Computed values

## non-crystalline In–Ga–Zn oxide with [In]:[Ga]:[Zn] = 4:1:1, O atom (neighbours Zn at 2.05 Å (which has 4 O), In at 2.07 Å (6 O), In at 2.12 Å (6 O)), defect-free, melt-quenched sample 4, broadened by 1 eV, energy scale aligned to the experimental peak of ZnO
r²SCAN with a full core hole results
remark: not checked against measurements; a learned potential made the glass
peak cross-section of the O K-edge absorption (1st of 3 peaks): 1.36 Mb
peak cross-section of the O K-edge absorption (2nd of 3 peaks): 0.54 Mb
peak cross-section of the O K-edge absorption (3rd of 3 peaks): 0.49 Mb

## isolated neutral Rb–Re diatomic system, lowest-energy state found, zero impact parameter, as a function of c.m. collision energy
scalar-relativistic Hartree-Fock results
remark: not checked against measurements
distance of closest approach (at 300 eV): 0.946 Å
distance of closest approach (at 1000 eV): 0.695 Å
distance of closest approach (at 3000 eV): 0.512 Å

## amorphous indium zinc oxide (In:Zn = 1:3 in atomic ratio) with interstitial hydrogen, Δμ = 0 relative to ½H2, EF = CBM, sample 4 with 153 atoms
HSE results
remark: a learned potential made the glass; not checked against measurements
formation energy at the most stable site (charge +1): -0.94 eV
formation energy at the most stable site (charge -1, counting only the hydride at -1): 1.08 eV

## single H2O molecule on pristine unsupported hexagonal BL SiO2
rev-vdW-DF2 on r²SCAN+rVV10 geometries results
remark: r2SCAN+rVV10 missed its lab check on the few such cases measured
adsorption energy (in its physisorption well, negative if bound): -0.150 eV
energy relative to the free gas (in its well within the opening): -0.25 eV

## a-HfO2 functionalized with OH at 6.7 groups/nm², surface O atom (bonded to S of the adsorbate; accepting an H bond from O; 0.9 Å above the adsorbate-free surface's top heavy atom) beside reacted SOCl2 (split into ClO2S (with O from the slab, on Hf) and Cl (on Hf)), 0.84 nm⁻² coverage
r²SCAN ΔSCF on r²SCAN+rVV10 geometries results
remark: its lab check passed, but had no case like this; one small patch, and a learned potential made the glass; other products may be lower
core-level O 1s binding energy (from the vacuum level of the adsorbate-free surface, calibrated to one measured line): 536.37 eV
core-level O 1s binding-energy shift (relative to the substrate's own line): 2.02 eV
initial-state part of the O 1s shift (relative to the substrate's own line): 1.21 eV
final-state (screening) part of the O 1s shift (relative to the substrate's own line): 0.81 eV

## Ag in Fm-3m, free-standing 4.98 nm thick (111) film, 21 atomic layers, 300 K, current along [10-1]
RPBE on rescaled r²SCAN geometries results
remark: not checked against measurements
ballistic conductance per width: 56.0 G₀/nm
ballistic conductance per cross-sectional area: 0.850 ×10¹⁵ S/m²
ratio to the bulk's ballistic conductance per area: 0.981
ratio to the bulk's conductivity (at the same constant relaxation time): 0.953

## F-covered Mo(100) at a coverage of 5.1 F atoms/nm², starting from the clean surface, removal of one surface atom as Mo(g), periodic surface cell, 0.79 nm² in area
RPBE//r²SCAN+rVV10 results
remark: not checked against measurements; an upper bound; r2SCAN+rVV10's magnetism here may be an artefact
removal energy (at the easiest site found, with any ligands taken from the surface): 5.62 eV

## RbCu4S3 in P4/mmm, r2SCAN structure
r²SCAN + Boltzmann transport with a constant mean free path results
remark: this method missed its lab check; so anisotropic that a polycrystal's value can lie far from the mean
ordinary weak-field Hall coefficient at 295 K (negative if electron-like) (field along a): 11.1 ×10⁻¹⁰ m³/C
ordinary weak-field Hall coefficient at 295 K (negative if electron-like) (field along c): 7.22 ×10⁻¹⁰ m³/C
ordinary weak-field Hall coefficient at 295 K (negative if electron-like) (averaged over directions): 9.77 ×10⁻¹⁰ m³/C

## SiH3O⁻ + SiH2 fragmentation channel of gas-phase SiH2(OSiH3)⁻
ωB97M-V//ωB97X-D3(BJ) results
remark: not checked against measurements
dissociation energy at 0 K: 2.73 eV

## alpha-titanium in P63/mmc, no. 194, interstitial H diffusion, path: the lowest for long-range travel
r²SCAN results
remark: a rival form or path lies close; the same calculation in PBEsol missed its lab check
lowest principal value of the saddle's elastic dipole less the ground state's orientation average (positive if it expands the crystal): 0.1 eV
middle principal value of the saddle's elastic dipole less the ground state's orientation average (positive if it expands the crystal): 1.7 eV
highest principal value of the saddle's elastic dipole less the ground state's orientation average (positive if it expands the crystal): 2.8 eV

## dissociative ionization of gaseous OsOF4 into OsOF3 + F⁺ + 2 e⁻ by electron impact
B2GP-PLYP-D3(BJ)//ωB97X-D3(BJ) results
remark: not checked against measurements
thermochemical threshold energy at 0 K: 21.11 eV

## isolated system of two neutral bromine atoms, lowest-energy state found, zero impact parameter, as a function of c.m. collision energy
scalar-relativistic ωB97M-V results
remark: not checked against measurements
distance of closest approach (at 1000 eV): 0.616 Å
distance of closest approach (at 3000 eV): 0.431 Å